low-density amorphous InGaZnO$_4$ (5.53 g/cm³), Ga atom (bonded to 4 O; 3.58 Å from the defect) at interstitial H (charge -1; as H on metal; nearest metals In at 1.8 Å, In at 2.3 Å, Ga at 3.2 Å, Zn at 3.5 Å and Ga at 3.5 Å); r2SCAN (remark: such values missed their lab check; a learned potential made the glass; usually not the lowest form at this charge); gallium-71 quadrupolar coupling C_Q -9.3 MHz; η$_Q$ 0.83